Calculated properties

| compound | symmetry | case | theory | remark | result |
|---|---|---|---|---|---|
| MoW₃S₈ | Pmm2 | Br-for-S substitution (site 1 of 4), 1/16 substitution | optB88-vdW | doubtful: it includes the strain energy of another functional's geometry | substitution energy 1.89 eV |
| AlPSe₄ | C2 | neutral Al monovacancy, 36-atom supercell | LDA | - | calculated widest gap near the Fermi level 1.026 eV; calculated gap between filled and empty levels 0.071 eV |
| SnGeBi4Se8 | Cm | sheet, 1 layer | r2SCAN+D3(BJ) | - | cleavage energy 0.34 J/m2 |
| NaHS (sodium hydrosulfide) | - | (100) slab, ca. 11 Å thick, in the ordered crystal's own setting, outermost Na sites occupied by Li | HSE06@PBE | - | calculated band gap 4.22 eV |
| Te₅Se₃ | Pm-3m | - | PBEsol | doubtful: the cell and its end members may not have kept one structure | energy of mixing from Te and Se in the Pm-3m structure -1.978 meV/atom |
| WTaS₄ | - | Cl-for-S substitution (next to 1 Ta and 2 W) in a sheet, 4.17% Cl substitution | PBE | doubtful | work function 5.75 eV |
| Pb₃Ba | R-3m | - | r2SCAN | - | volume 34.3 Å³/atom |
| AlGa₃P₄ | P-4m2 | Si-for-P substitution (next to 4 Ga), 1/16 substitution | PBEsol | - | calculated widest gap near the Fermi level 1.136 eV; calculated gap between filled and empty levels 0.000 eV |